First-principles data

crystal	theory	spacing [Å]
Pd(001) on YF3(111) (β-YF3 structure)	r2SCAN+rVV10	1.88
ruthenium(0001)/tin monoxide (001) interface	r2SCAN+rVV10	2.35
beryllium(0001)/lanthanum aluminate (10−14) interface	r2SCAN+rVV10	2.11
Cd(0001) on BP(110) (zinc blende structure)	r2SCAN+rVV10	2.23